DFT results

## Cu2Sb in P4/nmm, r2SCAN structure
PBEsol + Boltzmann transport with a constant mean free path results
remark: the same calculation in r2SCAN missed its lab check
ordinary weak-field Hall coefficient at 295 K (negative if electron-like) (field along a): 0.636 ×10⁻¹⁰ m³/C
ordinary weak-field Hall coefficient at 295 K (negative if electron-like) (field along c): 1.39 ×10⁻¹⁰ m³/C
ordinary weak-field Hall coefficient at 295 K (negative if electron-like) (averaged over directions): 0.888 ×10⁻¹⁰ m³/C

## Rh2Ga9 in #14, relaxed using the r2SCAN functional, b the shortest axis and c the longest
r²SCAN with spin–orbit coupling + Boltzmann transport with a constant mean free path results
remark: the same calculation in r2SCAN missed its lab check
ordinary weak-field Hall coefficient at 295 K (negative if electron-like) (averaged over directions): 1.46 ×10⁻¹⁰ m³/C

## LaPd2Sb2 in #129, r2SCAN-relaxed structure
LAK + Boltzmann transport with a constant relaxation time results
remark: the same calculation in r2SCAN missed its lab check on Hall coefficients for a constant mean free path
ordinary weak-field Hall coefficient at 295 K (negative if electron-like) (field along a): 5.96 ×10⁻¹⁰ m³/C
ordinary weak-field Hall coefficient at 295 K (negative if electron-like) (field along c): -1.59 ×10⁻¹⁰ m³/C
ordinary weak-field Hall coefficient at 295 K (negative if electron-like) (averaged over directions): 3.44 ×10⁻¹⁰ m³/C

## CdI2-type TiTe2, r2SCAN-relaxed structure
r²SCAN with spin–orbit coupling + Boltzmann transport with a constant mean free path results
remark: the same calculation in r2SCAN missed its lab check; without dispersion, so weakly bound layers or chains may lie too far apart; the lattice has imaginary phonons at 295 K in one or more functionals; the mean Hall coefficient's sign depends on the scattering that is assumed; so anisotropic that a polycrystal's value can lie far from the mean
ordinary weak-field Hall coefficient at 295 K (negative if electron-like) (field along a): -22.9 ×10⁻¹⁰ m³/C
ordinary weak-field Hall coefficient at 295 K (negative if electron-like) (field along c): -0.065 ×10⁻¹⁰ m³/C
ordinary weak-field Hall coefficient at 295 K (negative if electron-like) (averaged over directions): -15.3 ×10⁻¹⁰ m³/C

## La3GaBr3 in Pm-3m, r2SCAN structure
HSE06 + Boltzmann transport with a constant relaxation time results
remark: the same calculation in r2SCAN missed its lab check on Hall coefficients for a constant mean free path; without dispersion, so weakly bound layers or chains may lie too far apart
ordinary weak-field Hall coefficient at 295 K (negative if electron-like): -2.41 ×10⁻¹⁰ m³/C

## LaCuSb2 in #129, r2SCAN-relaxed structure
PBEsol + Boltzmann transport with a constant relaxation time results
remark: the same calculation in r2SCAN missed its lab check on Hall coefficients for a constant mean free path; without dispersion, so weakly bound layers or chains may lie too far apart; the mean Hall coefficient's sign depends on the scattering that is assumed; so anisotropic that a polycrystal's value can lie far from the mean
ordinary weak-field Hall coefficient at 295 K (negative if electron-like) (field along a): -3.58 ×10⁻¹⁰ m³/C
ordinary weak-field Hall coefficient at 295 K (negative if electron-like) (field along c): 1.08 ×10⁻¹⁰ m³/C
ordinary weak-field Hall coefficient at 295 K (negative if electron-like) (averaged over directions): -2.03 ×10⁻¹⁰ m³/C

## Y2CdGe2 in #127, r2SCAN-relaxed structure
r²SCAN with spin–orbit coupling + Boltzmann transport with a constant relaxation time results
remark: the same calculation in r2SCAN missed its lab check on Hall coefficients for a constant mean free path; a component's sign depends on the scattering that is assumed
ordinary weak-field Hall coefficient at 295 K (negative if electron-like) (field along a): 1.08 ×10⁻¹⁰ m³/C
ordinary weak-field Hall coefficient at 295 K (negative if electron-like) (field along c): 27.6 ×10⁻¹⁰ m³/C
ordinary weak-field Hall coefficient at 295 K (negative if electron-like) (averaged over directions): 9.92 ×10⁻¹⁰ m³/C

## Co2Si-type Ni2Ge, relaxed using the r2SCAN functional, b the shortest axis and c the longest
LAK + Boltzmann transport with a constant relaxation time results
remark: the same calculation in r2SCAN missed its lab check on Hall coefficients for a constant mean free path; the mean Hall coefficient's sign depends on the scattering that is assumed
ordinary weak-field Hall coefficient at 295 K (negative if electron-like) (field along a): 0.833 ×10⁻¹⁰ m³/C
ordinary weak-field Hall coefficient at 295 K (negative if electron-like) (field along b): -2.67 ×10⁻¹⁰ m³/C
ordinary weak-field Hall coefficient at 295 K (negative if electron-like) (field along c): 2.84 ×10⁻¹⁰ m³/C
ordinary weak-field Hall coefficient at 295 K (negative if electron-like) (averaged over directions): 0.333 ×10⁻¹⁰ m³/C

## Mg3Pd in #185, r2SCAN-relaxed structure
PBEsol + Boltzmann transport with a constant relaxation time results
remark: the same calculation in r2SCAN missed its lab check on Hall coefficients for a constant mean free path
ordinary weak-field Hall coefficient at 295 K (negative if electron-like) (field along a): 1.82 ×10⁻¹⁰ m³/C
ordinary weak-field Hall coefficient at 295 K (negative if electron-like) (field along c): -0.197 ×10⁻¹⁰ m³/C
ordinary weak-field Hall coefficient at 295 K (negative if electron-like) (averaged over directions): 1.15 ×10⁻¹⁰ m³/C

## Hf2Au in I4/mmm
RPBE + Boltzmann transport with electron-phonon scattering results
remark: the same calculation in r2SCAN missed its lab check on Hall coefficients for a constant mean free path
ordinary weak-field Hall coefficient at 295 K (negative if electron-like) (field along a): 16.6 ×10⁻¹⁰ m³/C
ordinary weak-field Hall coefficient at 295 K (negative if electron-like) (field along c): 3.11 ×10⁻¹⁰ m³/C
ordinary weak-field Hall coefficient at 295 K (negative if electron-like) (averaged over directions): 12.1 ×10⁻¹⁰ m³/C
phonon-limited Hall mobility at 295 K (from the means over directions): 53 cm²/(V s)

## KAu4In2 in #140, r2SCAN-relaxed structure
PBEsol + Boltzmann transport with a constant mean free path results
remark: the same calculation in r2SCAN missed its lab check; so anisotropic that a polycrystal's value can lie far from the mean
ordinary weak-field Hall coefficient at 295 K (negative if electron-like) (field along a): -1.69 ×10⁻¹⁰ m³/C
ordinary weak-field Hall coefficient at 295 K (negative if electron-like) (field along c): 2.49 ×10⁻¹⁰ m³/C
ordinary weak-field Hall coefficient at 295 K (negative if electron-like) (averaged over directions): -0.294 ×10⁻¹⁰ m³/C

## Y5Al3C4 in #127, r2SCAN-relaxed structure
r²SCAN + Boltzmann transport with a constant relaxation time results
remark: this method missed its lab check on Hall coefficients for a constant mean free path
ordinary weak-field Hall coefficient at 295 K (negative if electron-like) (field along a): -6.75 ×10⁻¹⁰ m³/C
ordinary weak-field Hall coefficient at 295 K (negative if electron-like) (field along c): -17.0 ×10⁻¹⁰ m³/C
ordinary weak-field Hall coefficient at 295 K (negative if electron-like) (averaged over directions): -10.2 ×10⁻¹⁰ m³/C